DFT-PBE run on MgCu2-type CaAl₂ finished: formation energy per atom = -0.33 eV atom⁻¹; vs measured: formation enthalpy = -100 kJ/mol
DFT-r2SCAN run on triclinic Ca1 Cl1 F6 P1 (P-1) finished: formation energy per atom = -3.04 eV atom⁻¹
r2SCAN+rVV10 run on tetragonal H4 K2 Pd1 (I4/mmm) finished: formation energy per atom = -0.35 eV atom⁻¹
DFT-r2SCAN run on rhombohedral In6 O12 W1 (R-3) finished: formation energy per atom = -1.94 eV atom⁻¹
DFT-r2SCAN run on β-lithium nitride finished: formation energy per atom = -0.44 eV atom⁻¹; vs measured: Li3N (P6/mmm): formation enthalpy = -164.6 kJ/mol (298 K)
optB86b-vdW run on rhombohedral Al1 Ga1 P1 Se1 (R-3m) finished: formation energy per atom = -0.61 eV atom⁻¹
DFT-r2SCAN run on wurtzite zinc(II) oxide finished: formation energy per atom = -1.63 eV atom⁻¹; vs measured: formation enthalpy = -348.28 kJ/mol, or -1.8048 eV/atom (zincite, 298 K)
vdW-DF3-opt2 run on alpha-GeSe (Pnma) finished: formation energy per atom = -0.25 eV atom⁻¹; vs measured: formation enthalpy = -50.3 kJ/mol (298.15 K, fluorine combustion calorimetry)
r2SCAN+rVV10 run on Cd4SiTe6 (Cc) finished: formation energy per atom = -0.39 eV atom⁻¹
DFT-r2SCAN run on elpasolite Cs₂KYF₆ finished: formation energy per atom = -3.60 eV atom⁻¹
DFT-r2SCAN run on orthorhombic Cs1 Ge1 Ni1 (Pnma) finished: formation energy per atom = -0.13 eV atom⁻¹
DFT-r2SCAN run on trigonal C1 N2 Th3 (P-3m1) finished: formation energy per atom = -1.31 eV atom⁻¹
DFT-r2SCAN run on Ca26HgS27 (Fm-3m) finished: formation energy per atom = -2.37 eV atom⁻¹
rev-vdW-DF2 run on Pb7ZnI16 (C2/m) finished: formation energy per atom = -0.60 eV atom⁻¹
DFT (LDA) run on hexagonal B2 Ir3 Th1 (P6/mmm) finished: formation energy per atom = -0.70 eV atom⁻¹
DFT-PBEsol run on SrAl6 (P42/mnm) finished: formation energy per atom = -0.10 eV atom⁻¹
r2SCAN+rVV10 run on tetragonal Ge1 La1 Rh1 (P4/nmm) finished: formation energy per atom = -0.93 eV atom⁻¹
DFT-r2SCAN run on tetragonal As2 Ir1 La1 Zn1 (P4/nmm) finished: formation energy per atom = -0.84 eV atom⁻¹
r2SCAN+rVV10 run on Ta5WPb (P4/nmm) finished: formation energy per atom = 0.06 eV atom⁻¹
DFT-r2SCAN run on cubic rubidium tetrafluoroborate (P-43m) finished: formation energy per atom = -3.24 eV atom⁻¹; vs measured: RbBF4 (Pnma): formation enthalpy = -1880 kJ/mol
DFT-r2SCAN run on tetragonal Co1 Ni1 Si2 Zr1 (P4/nmm) finished: formation energy per atom = -0.79 eV atom⁻¹
BEEF-vdW run on BaGd3Pt4 (Pmmn) finished: formation energy per atom = -1.10 eV atom⁻¹
DFT-r2SCAN run on hexagonal B1 Pt2 Y1 (P6₂22) finished: formation energy per atom = -1.10 eV atom⁻¹
r2SCAN+U run on triclinic Cr1 O7 Tl1 V1 (P1) finished: formation energy per atom = -1.64 eV atom⁻¹